formula, space group, system, method, magnetization M [μB/atom]
CoNi2Cu3Al6, Pm, -, r2SCAN+rVV10, 0.06
Co4PtRh3, R3m, lattice fixed to that of Co4PtMn3, DFT (PBEsol), 0.81